DFT results

Formula, Case, Method, Remark, Standard deviation over sites at the top of the valence band of the formation energy (charge +2) [eV]
self-trapped holes (a peroxide at charge +2) in amorphous Ga-Zn oxide (Ga:Zn = 2:1), "Fermi level at the conduction band minimum, against the perfect film", HISS, "a learned potential made the glass; not checked against measurements, and a related check on crystals missed", 0.36
self-trapped holes (a peroxide at charge +2) in amorphous Ga-Zn oxide (Ga:Zn = 1:1), "Fermi level at the conduction band minimum, against the perfect film", HISS, "a learned potential made the glass; not checked against measurements, and a related check on crystals missed", 0.49